Computed values

With DFT (r2SCAN), we obtain for Ac$_2$SrH$_4$S$_2$ (space group I4/mmm, No. 139) a lattice vibrational free energy at 50 K of 81 meV/atom, a lattice vibrational free energy at 100 K of 78 meV/atom, a lattice vibrational free energy at 200 K of 65 meV/atom, a lattice vibrational free energy at 298 K of 46 meV/atom, a lattice vibrational free energy at 600 K of -47 meV/atom and a lattice vibrational free energy at 1000 K of -222 meV/atom.